Calculations on Sc2V2O7 (space group C2/m, #12) with r2SCAN yield a computed max. energy gap near EF of 2.536 eV and a computed ε(lowest unoccupied) − ε(highest occupied) of 0.461 eV.
With LDA, we obtain for CdIn4P4S (space group R3m) a computed max. energy gap near EF of 0.301 eV and a computed ε(lowest unoccupied) − ε(highest occupied) of 0.301 eV.
With LDA, we obtain for a neutral Al-on-In antisite in InAl3N4 (space group Cmmm) (32-atom cell) a computed max. energy gap near EF of 2.926 eV and a computed ε(lowest unoccupied) − ε(highest occupied) of 2.926 eV.
With r2SCAN+SOC, we obtain for Na_Ba in cubic perovskite BaZrO3 (1 in 8) a computed max. energy gap near EF of 3.825 eV and a computed ε(lowest unoccupied) − ε(highest occupied) of 0.000 eV. As measured, undoped BaZrO3 (cubic perovskite, Pm-3m) has a band gap of 5.3 eV.